Compound, Space group, Theory, Result
ScMo₄, I4/m, r²SCAN, dNN(Mo–Mo) 2.72 angstrom; minimum Sc–Mo interatomic distance 2.85 angstrom
Ba₂C₂I, P1̄, r²SCAN+rVV10, dNN(C–C) 1.28 angstrom; minimum Ba–C interatomic distance 2.76 angstrom; minimum Ba–I interatomic distance 3.59 angstrom
Ni₂RhZn₆, P3̄m1, r²SCAN, minimum Rh–Zn interatomic distance 2.49 angstrom; minimum Ni–Zn interatomic distance 2.50 angstrom
In₂Po₅, C2/m, r²SCAN+rVV10, minimum In–Po interatomic distance 2.85 angstrom; dNN(Po–Po) 3.19 angstrom
EuAu5In, I-4m2, r²SCAN, minimum Au–In interatomic distance 2.73 angstrom; dNN(Au–Au) 2.81 angstrom; minimum Eu–Au interatomic distance 3.13 angstrom
Cs₃ThU₂O₉, P3m1, r²SCAN+U, minimum U–O interatomic distance 2.09 angstrom; minimum Th–O interatomic distance 2.32 angstrom; minimum Cs–O interatomic distance 3.12 angstrom
Mg₃SnSe₄, I4̄2m, r²SCAN+rVV10, minimum Mg–Se interatomic distance 2.56 angstrom; minimum Sn–Se interatomic distance 2.89 angstrom
CsMnNpS₃, P2₁/m, r²SCAN+rVV10, minimum Mn–S interatomic distance 2.34 angstrom; minimum Np–S interatomic distance 2.76 angstrom; minimum Cs–S interatomic distance 3.51 angstrom
HfTaPt₄, C2/m, r²SCAN, minimum Ta–Pt interatomic distance 2.73 angstrom; dNN(Pt–Pt) 2.74 angstrom; minimum Hf–Pt interatomic distance 2.81 angstrom
Ni₁₅Al₄Ge, P4/mmm, r²SCAN, minimum Ni–Al interatomic distance 2.49 angstrom; minimum Ni–Ge interatomic distance 2.49 angstrom; dNN(Ni–Ni) 2.49 angstrom
La₆AsP₂Te₃, C2/m, r²SCAN+rVV10, minimum La–P interatomic distance 2.97 angstrom; minimum La–As interatomic distance 3.04 angstrom; minimum La–Te interatomic distance 3.25 angstrom
Y3Ag4InS8, R-3m, r²SCAN+rVV10, minimum In–S interatomic distance 2.68 angstrom; minimum Y–S interatomic distance 2.72 angstrom; minimum Ag–S interatomic distance 2.76 angstrom
Ba2SrCa, F-43m, r²SCAN, dNN(Ba–Ba) 4.17 angstrom; minimum Ba–Ca interatomic distance 4.17 angstrom; minimum Ba–Sr interatomic distance 4.17 angstrom
Sc₄SiSb, C2/c, r²SCAN, minimum Sc–Si interatomic distance 2.77 angstrom; minimum Sc–Sb interatomic distance 2.99 angstrom
Bi₅Se₈, F4̄3m, r²SCAN+rVV10, minimum Bi–Se interatomic distance 2.71 angstrom
ScPdZnGa, F-43m, r²SCAN, minimum Pd–Zn interatomic distance 2.73 angstrom; minimum Sc–Ga interatomic distance 2.73 angstrom; minimum Sc–Zn interatomic distance 2.73 angstrom